First-principles data

- MoTiCu6Se8 (No. 111): r²SCAN per-atom electron population of the occupied Se(4p) states 4.6, mean energy of the filled selenium 4p states measured from the Fermi level -3.83 eV
- RbNaLi6Si2O8 (C2/m): r²SCAN slope of Eg versus pressure 87.3 meV/GPa, computed band-gap deformation potential dE_g/d ln V -6.21 eV, computed rate of change of the minimum vertical gap with the natural logarithm of volume -6.28 eV, bulk modulus under hydrostatic loading 71.1 GPa